orthorhombic Pd-Au-Ag compound Pd2Au5Ag (Pbam), Cd replacing Au (site 1 of 3), 1 in 20 | AM05 | electronic density of states near the Fermi level (within about 0.4 eV): 0.348 states/eV per atom
trigonal ordered Ba0.5Sr0.5PdGa (P-3m1) | SOGGA | electronic density of states near the Fermi level (within about 0.4 eV): 0.721 states/eV per atom